DFT results

| Compound | Theory | Result |
|---|---|---|
| H3Ge–NH2 bond insertion by P(NH2) | MP2 (PySCF) | binding energy of the complex 64.18 kJ/mol; insertion barrier -43.18 kJ/mol; reaction energy -227.36 kJ/mol |
| H3Si–OH bond insertion by Al(CH3) | CCSD(T) at the basis limit | binding energy of the complex 26.78 kJ/mol; insertion barrier 9.79 kJ/mol; reaction energy -167.31 kJ/mol |
| SiHI insertion into H3Si-Cl | r²SCAN (Psi4) | binding energy of the complex 22.85 kJ/mol; insertion barrier -5.96 kJ/mol |
| the insertion of AlBr into H3Si-Cl | OrbMol (a learned potential, on PBE0 structures) | binding energy of the complex 16.17 kJ/mol; insertion barrier 72.28 kJ/mol; reaction energy -124.87 kJ/mol |
| the insertion of AlH into H3Si-NHSiH3 | ωB97M-V (PySCF, def2-TZVPD) | binding energy of the complex 49.17 kJ/mol; insertion barrier 38.84 kJ/mol; reaction energy -158.54 kJ/mol |
| SiCl(NH2) insertion into H3Si-I | OrbMol (a learned potential, on PBE0 structures) | binding energy of the complex 11.92 kJ/mol; insertion barrier 49.13 kJ/mol; reaction energy -113.92 kJ/mol |